We ran ωB97M-V//ωB97X-D3(BJ) on gaseous Ru(OH)F5 (remark: the singlet is spin-contaminated, so the true gap may be twice this; spin-contaminated) and found that its S–T gap (E_singlet − E_triplet) is 37.0 kJ mol⁻¹.
We ran PW6B95-D3(BJ)//ωB97X-D3(BJ) on gaseous IrO(C2H4)(acac) (acac: acetylacetonate) (remark: the singlet is spin-contaminated, so the true gap may be twice this; strong spin-orbit coupling is left out) and found that its S–T gap (E_singlet − E_triplet) is 30.8 kJ mol⁻¹.
When gaseous Rh(C2H5)Cl3I is calculated with r2SCAN-D4//ωB97X-D3(BJ) (remark: a species has a lower, rearranged form), the S–T gap (E_singlet − E_triplet) is 15.4 kJ mol⁻¹.
We ran PBE0-D3(BJ)//ωB97X-D3(BJ) on gaseous IrH(CH3O)Cl3 (remark: the singlet is spin-contaminated, so the true gap may be twice this; strong spin-orbit coupling is left out) and found that its S–T gap (E_singlet − E_triplet) is 15.7 kJ mol⁻¹.
When gaseous Ni(Me-amd)I (Me-amd: N,N'-dimethylacetamidinate) is calculated with ωB97M-V//ωB97X-D3(BJ) (remark: the singlet is spin-contaminated, so the true gap may be twice this), the S–T gap (E_singlet − E_triplet) is 37.5 kJ mol⁻¹.
We ran PW6B95-D3(BJ)//ωB97X-D3(BJ) on gaseous Mo(SiHCl2)I3 (remark: the singlet is spin-contaminated, so the true gap may be twice this) and found that its S–T gap (E_singlet − E_triplet) is 30.8 kJ mol⁻¹.
We ran PW6B95-D3(BJ)//ωB97X-D3(BJ) on gaseous MoH3Cl (remark: the singlet is spin-contaminated, so the true gap may be twice this) and found that its S–T gap (E_singlet − E_triplet) is 40.9 kJ mol⁻¹.
We ran PW6B95-D3(BJ)//ωB97X-D3(BJ) on gaseous Ni(CH3N(CH3)NH)Cl (remark: a ground state's spin is unsure) and found that its S–T gap (E_singlet − E_triplet) is -0.7 kJ mol⁻¹.